DFT results

When Fe2CoPd (Pmmm) (-0.5% biaxial strain in the (010) plane) is calculated with GGA-PBEsol, the cell volume per atom is 12.1 Å³ per atom.

We ran GGA-PBEsol on trigonal K$_2$BaMgP$_2$O$_8$ (P$\bar{3}$m1, #164) (biaxially strained by -1.5% in the (0001) plane) and found that its cell volume per atom is 12.8 Å³ per atom.